{"compound": "Mg2CdZnSe3S", "space_group": "Cm", "method": "r²SCAN", "mean Se–neighbor distance (4 nearest neighbors) [Å]": 2.561, "mean S–neighbor distance (4 nearest neighbors) [Å]": 2.460}
{"compound": "Hg3SSe2", "space_group": "Cc", "method": "r²SCAN", "mean Se–neighbor distance (4 nearest neighbors) [Å]": 2.675}
{"compound": "MgSbSe2I", "space_group": "C2/m", "method": "r²SCAN", "mean Se–neighbor distance (4 nearest neighbors) [Å]": 2.804}
{"compound": "Au2Al2SeS3", "space_group": "P1", "method": "HSE", "mean Se–neighbor distance (4 nearest neighbors) [Å]": 2.511}